Computed values

BiAgYb [P63mc], Pb at the Bi position, 1/12 substitution
functional: MS-PBEl
remark: doubtful: it includes the strain energy of another functional's geometry
energy of substitution: 0.4 eV

CuAuBa [P-6m2], Zn at the Au position, 1/8 substitution
functional: r2SCAN+SOC
remark: doubtful: it includes the strain energy of another functional's geometry
energy of substitution: 1.1 eV

Zn2TiMg [P4/mmm], In at the Zn position, 1/16 substitution
functional: optB88-vdW
remark: doubtful: it includes the strain energy of another functional's geometry
energy of substitution: 0.3 eV

Ba3CaRu2O9 [P63/mmc], Cl substituting for O (next to 1 Ru), 1 in 18
functional: WC
remark: not the ground state; doubtful: it includes the strain energy of another functional's geometry
energy of substitution: 1.2 eV

CuBa2O3 [Immm], Mo at the Cu position, 1/5 substitution
functional: r2SCAN+SOC
remark: doubtful: it includes the strain energy of another functional's geometry
energy of substitution: -1.9 eV

ordered Hf1.5Ti1.5CN2 [P4mm], Se at the N position (site 3 of 4), 1/16 substitution
functional: vdW-DF
remark: doubtful: it includes the strain energy of another functional's geometry
energy of substitution: 3.9 eV

strontium orthostannate (Sr2SnO4) [Cmce], Cu at the Sn position, 1/4 substitution
functional: vdW-DF-C09
energy of substitution: 4.7 eV

In5GaP4Sb2 [Pm], Pb substituting for In (site 1 of 5), 1 in 10
functional: HSE
remark: doubtful: it includes the strain energy of another functional's geometry
energy of substitution: 1.6 eV

MnCaBaTe3 [Cmcm], Sb at the Te position (6-fold site), 1/18 substitution
functional: r²SCAN
remark: not the ground state
energy of substitution: 1.8 eV

ZnCsAs [C2/m], Sn at the As position, 1/12 substitution
functional: r²SCAN
energy of substitution: 1.7 eV

Zn3Cd3Se2Te4 [P3m1], Hg at the Cd position (site 1 of 3), 1/12 substitution
functional: r²SCAN
energy of substitution: 0.8 eV

AgAu4 [I4/mmm], Mg at the Ag position, 1/5 substitution
functional: GGA-PBEsol
remark: doubtful
energy of substitution: -1.3 eV

α-quartz silica [P3221], Pd at the Si position, 1/18 substitution
functional: r²SCAN
energy of substitution: 11.8 eV

ordered CuIn0.5Al0.5S2 [I-42m], Pb at the Cu position, 1/8 substitution
functional: HSE
remark: doubtful: it includes the strain energy of another functional's geometry
energy of substitution: 2.8 eV

spinel zinc gallate, Se at the O position, 1/16 substitution
functional: MACE-MPA-0 (machine-learned potential)
energy of substitution: 4.4 eV

Tl3FrI4 [Cmmm], Cd at the Tl position (site 1 of 2), 1/12 substitution
functional: r²SCAN
energy of substitution: 1.4 eV